Formula, Space group, Functional, Remark, Result
orthorhombic MgSn3O4, "Cmcm, orthorhombic", rev-vdW-DF2, doubtful: it includes the strain energy of another functional's geometry, formation energy -1.53 eV/atom
ZrSbSe, Immm, optB88-vdW, -, density of states within about 0.2 eV of the Fermi level 0.202 states/eV per atom
tetragonal V5Mo2, "I4/mmm, tetragonal", HSE03, -, volume 13.7 Å³/atom
monoclinic Be2Sn2PAs3, "C2, monoclinic", MACE-MPA-0 (machine-learned potential), -, formation energy -0.20 eV/atom
tetragonal Zr4InGa, "I422, tetragonal", DFT-PBEsol, -, lowest optical phonon at the zone centre (negative if imaginary) 69.82 cm⁻¹; resistivity from phonons at 300 K (in the basal plane) 53.58 μΩ cm; resistivity from phonons at 300 K (along c) 30.13 μΩ cm; electron-phonon coupling constant λ 0.512; electrons' mean free path at 300 K 3.458 nm
cubic RuPt7, "Fm-3m, cubic", TM, -, theoretical band gap 0.00 eV
rhombohedral In4Al3P7, "R3m, rhombohedral", hybrid DFT (HSE06), -, theoretical band gap 1.98 eV
monoclinic LiAgAsCl6, "C2, monoclinic", optB88-vdW, "doubtful: the average over energy may be far from the value at the Fermi level itself, and can even change the other way", density of states within about 0.2 eV of the Fermi level 0.446 states/eV per atom